Calculated properties

crystal & theory & remark & E$_{vf}$ of Ag [eV] & energy of formation of an Ag self-interstitial [eV] \\
\hline
self-diffusion of silver along the Σ5 (210)[001] symmetric tilt boundary in fcc silver & r2SCAN meta-GGA & this method missed its lab check & 0.24 & 0.31 \\